## MgTiTeO6 [P312]
SevenNet-l3i5 (machine-learned potential) results
lowest zone-center optical phonon frequency (negative if imaginary): 64.43 1/cm

## HfMoSi<sub>2</sub>C<sub>4</sub> [P3m1, no. 156]
r2SCAN results
lowest zone-center optical phonon frequency (negative if imaginary): 40.53 1/cm

## ordered Ba<sub>0.5</sub>Sr<sub>0.5</sub>PtO<sub>3</sub> [Amm2, no. 38]
r2SCAN results
lowest zone-center optical phonon frequency (negative if imaginary): 89.21 1/cm

## Sr<sub>2</sub>RuAlO<sub>6</sub> [Fm-3m, no. 225], (001) biaxial strain, ε = +1%
MACE-MPA-0 (machine-learned potential) results
remark: not the ground state
lowest zone-center optical phonon frequency (negative if imaginary): -46.82 1/cm

## YRhIn<sub>2</sub> [Cmcm, no. 63], (100) biaxial strain, ε = +0.8%
PBEsol results
lowest zone-center optical phonon frequency (negative if imaginary): 81.33 1/cm

## Hg<sub>4</sub>Zn<sub>2</sub>S<sub>3</sub>Se<sub>3</sub> [P3m1, no. 156], (0001) biaxial strain, ε = -0.75%
PET-OMAD-S (machine-learned potential) results
lowest zone-center optical phonon frequency (negative if imaginary): 16.62 1/cm

## delafossite ScCuO<sub>2</sub> [R-3m, no. 166]
N12 results
lowest zone-center optical phonon frequency (negative if imaginary): 129.0 1/cm

## Rh<sub>5</sub>Ag [P4/mmm, no. 123], P = 4 GPa
r2SCAN results
lowest zone-center optical phonon frequency (negative if imaginary): 84.43 1/cm

## TaRhCoZn [I-4m2, no. 119]
HSE06 results
lowest zone-center optical phonon frequency (negative if imaginary): 144.6 1/cm

## HfTaAl<sub>2</sub> [Cmmm, no. 65], lattice parameters set to TiTaAl<sub>2</sub> values
SevenNet-0 (machine-learned potential) results
lowest zone-center optical phonon frequency (negative if imaginary): 49.15 1/cm

## CuInSb [P4/nmm, no. 129]
PBEsol results
lowest zone-center optical phonon frequency (negative if imaginary): 58.82 1/cm
e-ph resistivity at 300 K (I ∥ ab): 8.889 μΩ-cm
phonon-induced electrical resistivity in the c direction at 300 K: 11.66 μΩ-cm
λ: 0.422
mean free path of electrons at 300 K: 11.77 nm

## LaCoP [I4<sub>1</sub>md, no. 109], lattice parameters set to LaRhP values
r2SCAN results
lowest zone-center optical phonon frequency (negative if imaginary): 89.29 1/cm

## Zn2HgAsI3 [Pm]
PET-OMAD-S (machine-learned potential) results
lowest zone-center optical phonon frequency (negative if imaginary): 24.34 1/cm

## ordered ScOBr<sub>0.5</sub>I<sub>0.5</sub> [P4mm, no. 99]
PET-OMat-S+D3(BJ) (machine-learned potential) results
lowest zone-center optical phonon frequency (negative if imaginary): 34.79 1/cm

## Mg2C [Fm-3m], -1.5% biaxial strain in the (001) plane
vdW-DF-cx results
lowest zone-center optical phonon frequency (negative if imaginary): 360.7 1/cm

## ordered In<sub>0.8</sub>Ga<sub>0.2</sub>As<sub>0.2</sub>Sb<sub>0.8</sub> [Imm2, no. 44]
r2SCAN results
lowest zone-center optical phonon frequency (negative if imaginary): 36.22 1/cm

## beta-TeO<sub>3</sub>, (11-20) biaxial strain, ε = -4.5%
PBEsol results
lowest zone-center optical phonon frequency (negative if imaginary): 192.4 1/cm
mean clamped-ion dielectric constant: 5.131
directionally averaged long-wavelength refractive index: 2.265

## wurtzite SiC, [1-100]–[0001] shear strain: +4.5%
r2SCAN results
lowest zone-center optical phonon frequency (negative if imaginary): 270.9 1/cm
average κ<sub>L</sub> at 300 K: 455.4 W/(m·K)
lattice thermal conductivity perpendicular to the c axis at 300 K: 481.0 W/(m·K)
c-axis component of the lattice thermal conductivity tensor at 300 K: 404.0 W/(m·K)
directionally averaged lattice thermal conductivity at 300 K without isotope scattering: 513.5 W/(m·K)
experiment: unstrained SiC (6H, P63mc): thermal conductivity = 273 W/(m K) (single crystal, along c, 300 K, semi-insulating); unstrained SiC (hexagonal (listed as wurtzite), P63mc): thermal conductivity = 4.9 W/(cm K), or 490 W/(m K); unstrained SiC (hexagonal α, P63mc): thermal conductivity = 490 W/(m K) (single crystal, in the basal plane, 298 K)

## GaInF4 [C2/c]
r2SCAN results
lowest zone-center optical phonon frequency (negative if imaginary): 14.52 1/cm

## Cr<sub>3</sub>Si [Pm-3n, no. 223], under biaxial strain of -3% in the (111) plane, other dimensions fixed
PBEsol results
lowest zone-center optical phonon frequency (negative if imaginary): 232.4 1/cm

## WRhCu<sub>2</sub> [P4/mmm, no. 123]
PET-MAD-S 1.6 (machine-learned potential) results
lowest zone-center optical phonon frequency (negative if imaginary): 113.0 1/cm

## ordered Mg<sub>0.5</sub>Cd<sub>0.5</sub>Se<sub>0.5</sub>S<sub>0.5</sub> [Pmm2, no. 25], (001) biaxial strain, ε = -0.75%
PBEsol results
lowest zone-center optical phonon frequency (negative if imaginary): 40.93 1/cm

## PoTeSe<sub>4</sub> [P2/m, no. 10]
r2SCAN+D3(BJ) results
lowest zone-center optical phonon frequency (negative if imaginary): 15.03 1/cm

## ordered PbGe<sub>0.25</sub>Sn<sub>0.75</sub> [Amm2, no. 38], (010) biaxial strain, ε = -1.6%
r2SCAN results
lowest zone-center optical phonon frequency (negative if imaginary): 10.46 1/cm